First-principles data

HISS predicts that Be on Si's site in alpha-quartz SiO2 in P3221 (net spin 1 μB at charge -1 and 0 μB at charge -2) (remark: the carrier changes its orbital on the way; such barriers missed their lab check, and real ones can be far lower) has a classical capture barrier from the configuration-coordinate curves (electron capture at charge -1) of 1.16 eV, a Marcus capture barrier (electron capture at charge -1) of 1.80 eV and a Marcus capture barrier (hole capture at charge -2) of 0.92 eV.
HSE06 predicts that a Te$_\text{O}$ center in baddeleyite (ZrO$_{2}$) (on the O site with 4 Zr neighbours at a mean 2.21 Å, net spin 0 μB at charge +6 and 1 μB at charge +5) (remark: it has rearranged away from the named sites; one charge is never the lowest (negative U); an unsure charge correction; one vibration describes it poorly; the host also self-traps holes; such barriers missed their lab check, and real ones can be far lower) has a classical capture barrier from the configuration-coordinate curves (hole capture at charge +5) of 0.02 eV and a Marcus capture barrier (hole capture at charge +5) of 0.02 eV.
DD-r²SCAN predicts that a Nb$_\text{Hf}$ center in monoclinic HfO$_{2}$ (net spin 0 μB at charge +1 and 1 μB at charge 0) (remark: such barriers missed their lab check, and real ones can be far lower) has a classical capture barrier from the configuration-coordinate curves (electron capture at charge +1) of 0.60 eV and a Marcus capture barrier (electron capture at charge +1) of 0.59 eV.
HISS predicts that B on Si's site next to In on Si's site in diamond cubic Si in Fd-3m (net spin 1 μB at charge -1 and 0 μB at charge -2) (remark: the pair isn't bound at some charges; such barriers missed their lab check, and real ones can be far lower) has a classical capture barrier from the configuration-coordinate curves (electron capture at charge -1) of 0.13 eV, a Marcus capture barrier (electron capture at charge -1) of 0.18 eV and a Marcus capture barrier (hole capture at charge -2) of 0.45 eV.
r2SCAN gives a V$_\text{O}$ center in monoclinic InGaZnO$_{4}$ in P2/m, no. 10 (with its cations ordered, on the O site with 3 In + 1 Zn neighbours at a mean 2.12 Å, net spin 0 μB at charge +2 and 1 μB at charge +1, in a metastable form at charge +2) (remark: one charge is never the lowest (negative U); from an extrapolated curve; such barriers missed their lab check, and real ones can be far lower) a classical capture barrier from the configuration-coordinate curves (electron capture at charge +2) of 0.13 eV, a Marcus capture barrier (electron capture at charge +2) of 0.12 eV and a Marcus capture barrier (hole capture at charge +1) of 0.18 eV.
DD-r²SCAN gives interstitial Si in 4H-SiC in P63mc (net spin 0 μB at charge +4 and 1 μB at charge +3, in a metastable form at charge +3) (remark: one charge is never the lowest (negative U); an unsure charge correction; from an extrapolated curve; such barriers missed their lab check, and real ones can be far lower) a classical capture barrier from the configuration-coordinate curves (electron capture at charge +4) of 2.00 eV.
DD-r²SCAN gives a C$_\text{N}$ center in wurtzite AlN in P6$_{3}$mc, no. 186 (net spin 0 μB at charge +5 and 1 μB at charge +4, in a metastable form at charge +4) (remark: it has rearranged away from the named sites; an unsure charge correction; such barriers missed their lab check, and real ones can be far lower) a classical capture barrier from the configuration-coordinate curves (hole capture at charge +4) of 0.02 eV and a Marcus capture barrier (hole capture at charge +4) of 0.02 eV.
DD-r²SCAN predicts that an Ir$_\text{Ge}$ center in Ge-I (net spin 0 μB at charge +1 and 1 μB at charge 0) (remark: from an extrapolated curve; such barriers missed their lab check, and real ones can be far lower) has a classical capture barrier from the configuration-coordinate curves (hole capture at charge 0) of 0.13 eV.